First-principles data

At the HSE06 hybrid DFT level, a H–P defect pair (H_i–P_Si) in 4H-SiC (on the hexagonal site of Si, net spin 1 μB at charge +1 and 0 μB at charge 0, in a metastable form at charge 0) (remark: one charge is never the lowest (negative U); such values missed their lab check) shows a reorganization energy in charge state +1, from the optimized geometry of charge state 0 of 0.54 eV, a Huang–Rhys factor for lattice relaxation after the charge-state change 0 → +1, evaluated in charge state +1 of 10, a 1D effective phonon energy ħΩ, charge +1, +1/0 CCD of 48 meV, a reorganization energy in charge state 0, from the optimized geometry of charge state +1 of 0.53 eV, a Huang–Rhys factor for lattice relaxation after the charge-state change +1 → 0, evaluated in charge state 0 of 8.1 and a 1D effective phonon energy ħΩ, charge 0, +1/0 CCD of 60 meV. According to HISS, a Ru interstitial (Ru_i) in monoclinic HfO2 (net spin 1 μB at charge -1 and 0 μB at charge -2) (remark: one charge is never the lowest (negative U); such values missed their lab check) has a reorganization energy in charge state -1, from the optimized geometry of charge state -2 of 1.01 eV, a Huang–Rhys factor for lattice relaxation after the charge-state change -2 → -1, evaluated in charge state -1 of 28, a 1D effective phonon energy ħΩ, charge -1, -1/-2 CCD of 30 meV, a reorganization energy in charge state -2, from the optimized geometry of charge state -1 of 0.99 eV, a Huang–Rhys factor for lattice relaxation after the charge-state change -1 → -2, evaluated in charge state -2 of 27 and a 1D effective phonon energy ħΩ, charge -2, -1/-2 CCD of 30 meV. At the r2SCAN meta-GGA level, interstitial H next to interstitial O in beta-Si3N4 (space group P63/m) (net spin 1 μB at charge 0 and 0 μB at charge -1, in a metastable form at charge -1) (remark: one charge is never the lowest (negative U); from an extrapolated curve; such values missed their lab check) shows a reorganization energy in charge state 0, from the optimized geometry of charge state -1 of 1.05 eV and a Huang–Rhys factor for lattice relaxation after the charge-state change -1 → 0, evaluated in charge state 0 of 22. According to r2SCAN meta-GGA, Os on Ge's site in diamond-cubic Ge (space group Fd-3m) (net spin 0 μB at charge 0 and 1 μB at charge -1) (remark: one charge would lose its carrier to a band; depends on the cell's size; such values missed their lab check) has a reorganization energy in charge state 0, from the optimized geometry of charge state -1 of 0.01 eV, a Huang–Rhys factor for lattice relaxation after the charge-state change -1 → 0, evaluated in charge state 0 of 0.53, a 1D effective phonon energy ħΩ, charge 0, 0/-1 CCD of 20 meV, a reorganization energy in charge state -1, from the optimized geometry of charge state 0 of 0.01 eV, a Huang–Rhys factor for lattice relaxation after the charge-state change 0 → -1, evaluated in charge state -1 of 0.49 and a 1D effective phonon energy ħΩ, charge -1, 0/-1 CCD of 19 meV. According to HISS, a S-for-Si substitution (S_Si) in zinc-blende Si0.5Ge0.5 (space group F-43m) (an ordered alloy, net spin 1 μB at charge +1 and 0 μB at charge 0) (remark: such values missed their lab check) has a reorganization energy in charge state +1, from the optimized geometry of charge state 0 of 0.03 eV, a Huang–Rhys factor for lattice relaxation after the charge-state change 0 → +1, evaluated in charge state +1 of 0.93, a 1D effective phonon energy ħΩ, charge +1, +1/0 CCD of 29 meV, a reorganization energy in charge state 0, from the optimized geometry of charge state +1 of 0.03 eV, a Huang–Rhys factor for lattice relaxation after the charge-state change +1 → 0, evaluated in charge state 0 of 0.92 and a 1D effective phonon energy ħΩ, charge 0, +1/0 CCD of 29 meV. According to DD-r2SCAN, a Cr-for-In substitution (Cr_In) in cubic In2O3 (on the In site with 6 O neighbours at a mean 2.19 Å, net spin 2 μB at charge +1 and 3 μB at charge 0, in a metastable form at charge 0) (remark: such values missed their lab check) has a reorganization energy in charge state +1, from the optimized geometry of charge state 0 of 1.05 eV, a Huang–Rhys factor for lattice relaxation after the charge-state change 0 → +1, evaluated in charge state +1 of 21, a 1D effective phonon energy ħΩ, charge +1, +1/0 CCD of 47 meV, a reorganization energy in charge state 0, from the optimized geometry of charge state +1 of 1.18 eV, a Huang–Rhys factor for lattice relaxation after the charge-state change +1 → 0, evaluated in charge state 0 of 25 and a 1D effective phonon energy ħΩ, charge 0, +1/0 CCD of 45 meV. At the r2SCAN meta-GGA level, an Ir-for-Al substitution (Ir_Al) in α-Al2O3 (space group R-3c) (net spin 1 μB at charge -3 and 0 μB at charge -4) (remark: one charge is never the lowest (negative U); an unsure charge correction; such values missed their lab check) shows a reorganization energy in charge state -3, from the optimized geometry of charge state -4 of 1.81 eV and a reorganization energy in charge state -4, from the optimized geometry of charge state -3 of 1.84 eV. At the r2SCAN meta-GGA level, Ru on Zr's site in monoclinic ZrO2 (space group P21/c) (net spin 1 μB at charge -1 and 0 μB at charge -2) (remark: such values missed their lab check) shows a reorganization energy in charge state -1, from the optimized geometry of charge state -2 of 0.89 eV, a Huang–Rhys factor for lattice relaxation after the charge-state change -2 → -1, evaluated in charge state -1 of 21, a 1D effective phonon energy ħΩ, charge -1, -1/-2 CCD of 34 meV, a reorganization energy in charge state -2, from the optimized geometry of charge state -1 of 0.77 eV, a Huang–Rhys factor for lattice relaxation after the charge-state change -1 → -2, evaluated in charge state -2 of 20 and a 1D effective phonon energy ħΩ, charge -2, -1/-2 CCD of 30 meV.